First-principles data

RaSnF6 (space group R-3) by PBEsol => lowest optical-branch frequency at the BZ center (negative for an imaginary mode) 70.38 cm-1, mean high-frequency relative permittivity 2.468, zero-frequency electronic refractive index (directional average) 1.571, birefringence n∥ − n⊥ relative to the optic axis 0.034
rhombohedral ordered HgS0.4Se0.6 (space group No. 160), lattice fixed to that of Cd5S2Se3 by PET-OMAD-S (machine-learned potential) => lowest optical-branch frequency at the BZ center (negative for an imaginary mode) 12.71 cm-1
rhombohedral potassium lanthanum sulfide (space group No. 166), uniaxial strain ∥ [1-100]: -3% by PBEsol => lowest optical-branch frequency at the BZ center (negative for an imaginary mode) 94.43 cm-1, mean high-frequency relative permittivity 4.897, zero-frequency electronic refractive index (directional average) 2.213
tetragonal Ga2Ru2La (space group No. 139) by PBEsol => lowest optical-branch frequency at the BZ center (negative for an imaginary mode) 48.72 cm-1